* Na2SO4·8H2O in P-1: r2SCAN+rVV10 mean Bader basin volume (Na) 8.4 Å³, mean Bader basin volume (H) 1.8 Å³, mean Bader basin volume (S) 3.5 Å³, mean Bader basin volume (O) 17.3 Å³
* CuAuAl2Te4 in Pmn21: r2SCAN+rVV10 mean Bader basin volume (Cu) 16.8 Å³, mean Bader basin volume (Au) 28.6 Å³, mean Bader basin volume (Al) 8.7 Å³, mean Bader basin volume (Te) 40.7 Å³
* Ca3Au2In4 in C2/m: DFT-r2SCAN mean Bader basin volume (Ca) 14.8 Å³, mean Bader basin volume (Au) 33.2 Å³, mean Bader basin volume (In) 29.1 Å³
* ε-NiIn in P6/mmm: DFT-r2SCAN mean Bader basin volume (Ni) 13.8 Å³, mean Bader basin volume (In) 20.2 Å³
* IrBi3 in Im-3: r2SCAN+rVV10 mean Bader basin volume (Ir) 23.7 Å³, mean Bader basin volume (Bi) 29.6 Å³
* F6MgMn in P-31c: r2SCAN+U mean Bader basin volume (Mg) 4.6 Å³, mean Bader basin volume (Mn) 6.1 Å³, mean Bader basin volume (F) 13.2 Å³
* Cl4HTl in C2/c: r2SCAN+rVV10 mean Bader basin volume (Tl) 17.8 Å³, mean Bader basin volume (H) 2.7 Å³, mean Bader basin volume (Cl) 30.8 Å³
* Ba2In3Ge in Cm: DFT-r2SCAN mean Bader basin volume (Ba) 30.0 Å³, mean Bader basin volume (In) 32.2 Å³, mean Bader basin volume (Ge) 33.7 Å³
* AuPd12Pt5 in C2/m: DFT-r2SCAN mean Bader basin volume (Pd) 14.4 Å³, mean Bader basin volume (Pt) 16.7 Å³, mean Bader basin volume (Au) 16.6 Å³
* Co4Si in P-1: DFT-r2SCAN mean Bader basin volume (Co) 10.4 Å³, mean Bader basin volume (Si) 11.5 Å³
* Mg4Ag3Al in P4/mmm: DFT-r2SCAN mean Bader basin volume (Mg) 6.3 Å³, mean Bader basin volume (Ag) 30.0 Å³, mean Bader basin volume (Al) 30.9 Å³
* LaNp3Rb4Se8 in R-3m: r2SCAN+rVV10 mean Bader basin volume (Rb) 28.8 Å³, mean Bader basin volume (La) 22.2 Å³, mean Bader basin volume (Np) 22.7 Å³, mean Bader basin volume (Se) 39.2 Å³
* BiMg14Zn in P-6m2: DFT-r2SCAN mean Bader basin volume (Mg) 13.4 Å³, mean Bader basin volume (Zn) 44.0 Å³, mean Bader basin volume (Bi) 52.1 Å³
* Ga5LaPt2 in Immm: DFT-r2SCAN mean Bader basin volume (La) 22.5 Å³, mean Bader basin volume (Pt) 23.9 Å³, mean Bader basin volume (Ga) 15.7 Å³
* Sc3AuZn2 in P-3m1: DFT-r2SCAN mean Bader basin volume (Sc) 11.8 Å³, mean Bader basin volume (Au) 30.9 Å³, mean Bader basin volume (Zn) 23.2 Å³
* GeMg3N in Pm-3m: DFT-r2SCAN mean Bader basin volume (Mg) 5.7 Å³, mean Bader basin volume (Ge) 39.3 Å³, mean Bader basin volume (N) 19.8 Å³